First-principles data

When hexagonal Yb5Pb3 (P63/mcm) is calculated with r2SCAN, the Yb-projected spin moment magnitude from a calculation with spin-orbit coupling is 0.15 μ_B and the total spin magnetization with SOC is 0.83 μB per formula unit. We ran r2SCAN+U on cubic Cs4Ca3PuCl12 (Im-3m) and found that its Pu-projected spin moment magnitude from a calculation with spin-orbit coupling is 5.27 μ_B and its total spin magnetization with SOC is 5.86 μB per formula unit. We ran r2SCAN on FeNiIr (Imm2) and found that its Fe-projected spin moment magnitude from a calculation with spin-orbit coupling is 3.01 μ_B. When trigonal Rb2NiOsO6 (P-3m1) is calculated with r2SCAN+U, the Ni-projected spin moment magnitude from a calculation with spin-orbit coupling is 1.57 μ_B. When orthorhombic CsZnNpS3 (Cmcm) is calculated with r2SCAN+rVV10, the Np-projected spin moment magnitude from a calculation with spin-orbit coupling is 3.50 μ_B and the total spin magnetization with SOC is 3.87 μB per formula unit. When FePa(PO4)2 (P-1) is calculated with r2SCAN+U, the Fe-projected spin moment magnitude from a calculation with spin-orbit coupling is 3.51 μ_B and the Pa-projected spin moment magnitude from a calculation with spin-orbit coupling is 0.82 μ_B. We ran r2SCAN on cubic Ta2WMn (Fm-3m) and found that its Ta-projected spin moment magnitude from a calculation with spin-orbit coupling is 0.22 μ_B, its W-projected spin moment magnitude from a calculation with spin-orbit coupling is 0.15 μ_B, its Mn-projected spin moment magnitude from a calculation with spin-orbit coupling is 1.24 μ_B and its total spin magnetization with SOC is 0.72 μB per formula unit. We ran r2SCAN on monoclinic Na2TlPuO6 (P21/c) and found that its Pu-projected spin moment magnitude from a calculation with spin-orbit coupling is 0.99 μ_B. We ran r2SCAN on tetragonal Ni2IrAu (P4/mmm) and found that its Ni-projected spin moment magnitude from a calculation with spin-orbit coupling is 0.65 μ_B and its Ir-projected spin moment magnitude from a calculation with spin-orbit coupling is 0.55 μ_B. We ran r2SCAN+rVV10 on tetragonal CeAsTe (I4/mmm) and found that its Ce-projected spin moment magnitude from a calculation with spin-orbit coupling is 0.72 μ_B. When orthorhombic CsNpTaO6 (Imma) is calculated with r2SCAN+U, the Np-projected spin moment magnitude from a calculation with spin-orbit coupling is 0.97 μ_B. When U4Ru7As6 (Im-3m) is calculated with r2SCAN, the U-projected spin moment magnitude from a calculation with spin-orbit coupling is 1.75 μ_B. When monoclinic Fr3NbF7 (Cm) is calculated with r2SCAN, the Nb-projected spin moment magnitude from a calculation with spin-orbit coupling is 0.51 μ_B and the total spin magnetization with SOC is 1.00 μB per formula unit. When cubic Ra2GdNpO6 (Fm-3m) is calculated with r2SCAN+U, the Gd-projected spin moment magnitude from a calculation with spin-orbit coupling is 6.80 μ_B, the Np-projected spin moment magnitude from a calculation with spin-orbit coupling is 1.72 μ_B and the total spin magnetization with SOC is 8.86 μB per formula unit. When tetragonal Y2CoPt3Ge4 (P-4m2) is calculated with r2SCAN, the Co-projected spin moment magnitude from a calculation with spin-orbit coupling is 1.46 μ_B. We ran r2SCAN+U+rVV10 on monoclinic RbHgMnCl5 (C2/c) and found that its Mn-projected spin moment magnitude from a calculation with spin-orbit coupling is 4.32 μ_B.